Computed values

Calculations on YAuSi in P63mc, hexagonal with GGA-PBEsol yield a formation enthalpy of -0.91 eV atom⁻¹.
Calculations on KPrSiSe4 in P21 with HSE (remark: 4f levels left out) yield a computed band gap of 3.02 eV.
With r²SCAN, we obtain for Tb2SnS5 in Pbam a ρ of 5.91 g/cm^3 and an energy relative to competing phases of 8 meV/atom. As measured, Tb2SnS5 (Pbam) has a density of 6.002 g/cm³ (orthorhombic, from X-ray cell).
With HSEsol, we obtain for Ba2AsCl in R-3m, rhombohedral a net magnetic moment μ of 0.00 μB per atom.
Calculations on Sc2GeTe4 in C2/m, monoclinic with G₀W₀@r²SCAN, before the exciton yield a computed fundamental gap from G0W0 without electron–hole interaction of 0.99 eV.
Calculations on Ba5In4Bi5 in P4nc, tetragonal with r²SCAN+rVV10 yield an average volume per atom of 36.4 Å³ per atom.
With r²SCAN, we obtain for CsYP4O12 in C2/c, monoclinic an ion-clamped dielectric constant (r²SCAN) of 2.69.
With r²SCAN, we obtain for Zr2FeCo3 in R-3m, rhombohedral a ρ of 8.05 g/cm^3, an energy relative to competing phases of 68 meV/atom, a cohesive energy of 5.25 eV atom⁻¹ and a density of states at the Fermi level of 0.73 per eV per atom.